Simulation summary

| Formula | Symmetry | Case | Theory | Energy of formation [eV] |
|---|---|---|---|---|
| rhombohedral BiInAsSb | No. 160 | neutral As-on-Bi antisite (As<sub>Bi</sub>), 28-atom simulation cell, with respect to the elemental phases | r²SCAN | -0.21 |
| CuAu-I ordered In<sub>0.5</sub>Ga<sub>0.5</sub>As | No. 115 | neutral In vacancy (V<sub>In</sub>), 32-atom simulation cell, with respect to the elemental phases | MACE-MPA-0+D3(BJ) (machine-learned potential) | 1.82 |